DFT results

| Compound | Space group | Case | Method | Remark | Result | experiment |
|---|---|---|---|---|---|---|
| GeSi5N8 | I-4 | - | HSE06@PBE | - | computed widest DOS gap near the Fermi level EF 5.258 eV; computed occupied-unoccupied gap 5.258 eV | - |
| VTa3O10 | Pm | O-site N (N(O)) (site 2 of 10), 10% N-doped | PBEsol0 | - | computed widest DOS gap near the Fermi level EF 2.055 eV; computed occupied-unoccupied gap 2.055 eV; M_tot per cell 1 Bohr magnetons; maximum site-projected spin moment 0.634 Bohr magnetons | - |
| GeSn3O8 | Immm | - | HSE06@PBE | - | computed widest DOS gap near the Fermi level EF 2.790 eV; computed occupied-unoccupied gap 2.790 eV | - |
| 4H-SiC | P63mc | - | HSE06 | - | computed widest DOS gap near the Fermi level EF 3.148 eV; computed occupied-unoccupied gap 3.148 eV | band gap = 3.2 eV (4H, indirect) |
| MoW3Te8 | P-6m2 | W-site vanadium (site 2 of 2), 1/9 substitution | rev-vdW-DF2 | doubtful: the moment doesn't fit the electron count, so bands are partly filled on this k-mesh | computed widest DOS gap near the Fermi level EF 0.493 eV; computed occupied-unoccupied gap 0.000 eV | - |
| HgZnSSe | R3m | neutral Hg vacancy, 28-atom cell | PBE+D3(BJ) | - | computed widest DOS gap near the Fermi level EF 0.392 eV; computed occupied-unoccupied gap 0.000 eV | - |
| Zn4CdMgO6 | Cm | neutral vacant Zn site (Va(Zn)) (site 1 of 4), 36-atom host supercell | PBE | - | computed widest DOS gap near the Fermi level EF 1.040 eV; computed occupied-unoccupied gap 0.000 eV | - |
| Pb5S4Se | C2/m | - | PBE | - | computed widest DOS gap near the Fermi level EF 0.476 eV; computed occupied-unoccupied gap 0.476 eV | - |